Q: What does r2SCAN give for Zr2Cr4Si5(101) surface (Ibam, no. 72)?
A: The surface energy per unit area is 1.78 J m-2.

Q: What does r²SCAN+rVV10 give for YRuAl(210) surface (Pnma, no. 62)?
A: The surface energy per unit area is 1.64 J m-2.